## Ru3Sn2Si (space group Cmmm)
DFT (r2SCAN) results
remark: doubtful
min. optical phonon freq. at Γ (imag. as negative): -40.55 cm-1

## MoCl6 (space group P-31m), at 2 GPa
rVV10 results
min. optical phonon freq. at Γ (imag. as negative): 91.89 cm-1

## KCo2P2 (space group I4/mmm)
hybrid DFT (HSE06) results
min. optical phonon freq. at Γ (imag. as negative): 113.3 cm-1

## ordered Hf0.5Ti1.5C (space group Pm)
PET-OMat-S (machine-learned potential) results
min. optical phonon freq. at Γ (imag. as negative): 159.2 cm-1

## NbAs (space group I41md), +5.4% shear strain between [100] and [001]
N12 results
min. optical phonon freq. at Γ (imag. as negative): 155.2 cm-1

## Cd4LaY (space group F-43m)
PET-OMAD-S (machine-learned potential) results
min. optical phonon freq. at Γ (imag. as negative): 58.66 cm-1

## AcScSO6 (space group P312)
r2SCAN+D3(BJ) results
min. optical phonon freq. at Γ (imag. as negative): 62.00 cm-1
average high-frequency dielectric constant: 3.711
long-wavelength index of refraction (isotropic average): 1.926
linear birefringence (e-ray index minus o-ray index): -0.084

## MgTiIrGa (space group F-43m)
SevenNet-l3i5 (machine-learned potential) results
min. optical phonon freq. at Γ (imag. as negative): 127.8 cm-1